Computed values

C4H5GdN2O7S (P2_1/c)
functional: r2SCAN+rVV10
Gd 5d orbital occupancy per atom: 1.2
band center ε_5d − E_VBM of occupied Gd states: -4.37 eV
Gd 4f orbital occupancy per atom: 7.1
band center ε_4f − E_VBM of occupied Gd states: -3.06 eV
C 2p orbital occupancy per atom: 2.4
band center ε_2p − E_VBM of occupied C states: -5.47 eV